Calculated properties

Compound & Space group & Case & Theory & Ionization energy [eV] \\
\hline
(1 0 0)-oriented GeSc2Se2Te2 surface & Imm2 & 5.6 Å thick film & PBEsol & 4.73 \\
SiAs & - & two-dimensional (2D) nanosheet & PBEsol & 5.37 \\